Computed values

According to DFT-PBEsol, ORbTl [R3m] has a formation enthalpy of -0.9 eV/atom. According to MACE-MPA-0 (machine-learned potential), CoMg₂Sn [P6₃/mmc] has a formation enthalpy of -0.1 eV/atom. At the SevenNet-l3i5 (machine-learned potential) level, HgS₄Sn₂Zn [C2/m] shows a formation enthalpy of -0.3 eV/atom. According to DFT-PBEsol, Hg₃MgS₂SeTe [Cm] has a formation enthalpy of -0.4 eV/atom. At the TM level, Heusler InMgNi₂ [Fm3̄m] shows a formation enthalpy of -0.2 eV/atom. At the rVV10 level, ReS₃SeW [P3m1] shows a formation enthalpy of -0.5 eV/atom. According to DFT-r2SCAN, Al2In2PAs3 [C2/m] has a formation enthalpy of -0.2 eV/atom. At the PBEsol+D3(BJ) level, ordered Mg₀.₇₅Cd₀.₂₅S [Cmmm] shows a formation enthalpy of -1.5 eV/atom. According to DFT (LDA), AlGaPdRu [Pmmm] (remark: doubtful: it includes the strain energy of another functional's geometry) has a formation enthalpy of -0.7 eV/atom. At the PET-OMat-S (machine-learned potential) level, InGa5AlP7 [R3m] shows a formation enthalpy of -0.4 eV/atom. At the r2SCAN+SOC level, CdSe₂Te₂Zn₃ [Pm] (remark: doubtful: it includes the strain energy of another functional's geometry) shows a formation enthalpy of -0.7 eV/atom. At the DFT-PBEsol level, Cd₂Mg₂SeTe₃ [R3m] shows a formation enthalpy of -0.7 eV/atom. At the PET-OMAD-S (machine-learned potential) level, Ga3Bi3Te4Se2 [P-1] shows a formation enthalpy of -0.2 eV/atom. At the MS-B86bl level, Sn6SiO8 [F-43m] shows a formation enthalpy of -1.4 eV/atom. According to DFT-r2SCAN, Br₅Ca₂ClLi₂ [P1] has a formation enthalpy of -2.2 eV/atom. At the DFT-PBEsol level, Cu₆S₄Se₄SnW [Imm2] shows a formation enthalpy of -0.4 eV/atom. According to DFT-PBEsol, Ti2Te [P63/mmc] has a formation enthalpy of -0.3 eV/atom. At the PET-OMAD-S+D3(BJ) (machine-learned potential) level, KS₂Sb [P3̄m1] shows a formation enthalpy of -0.8 eV/atom. At the DFT-PBEsol level, Ag₄Sb₂Sr [R3̄m] shows a formation enthalpy of -0.3 eV/atom. According to PET-OMAD-S (machine-learned potential), AlCTi₂Y [P4/mmm] has a formation enthalpy of -0.5 eV/atom. According to PET-OMat-S (machine-learned potential), Cu₂In₃ [P3̄m1] has a formation enthalpy of 0.0 eV/atom. According to DFT-r2SCAN, InAlB2P4 [Pmm2] has a formation enthalpy of -0.2 eV/atom. At the WC level, Ga₅RuSc [P4/mmm] shows a formation enthalpy of -0.5 eV/atom. At the DFT (LDA) level, ordered In₀.₂Al₀.₈N [R3m] shows a formation enthalpy of -1.4 eV/atom.